Q: What does RPBE give for the O(Se)–P(Se) pair in 2H-WSe2 (2H phase, experimental lattice constants, charge state -1, C_3v symmetry)?
A: The average O–W bond length over 3 bonds to the defect O is 2.090 Å and the average P–W bond length over 3 bonds to the defect P is 2.452 Å.